* orthorhombic Ta5Zr (space group Cmmm, no. 65): DFT-r2SCAN calculated band gap with SOC 0.00 eV
* monoclinic HgK3O (space group P2_1/m, no. 11): DFT-HSE06 calculated band gap with SOC 0.00 eV
* monoclinic NiBiCa2O6 (space group P2_1/m, no. 11): r²SCAN+U calculated band gap with SOC 0.00 eV
* monoclinic Sn4Pt3Rh (space group P2/m, no. 10): DFT-r2SCAN calculated band gap with SOC 0.00 eV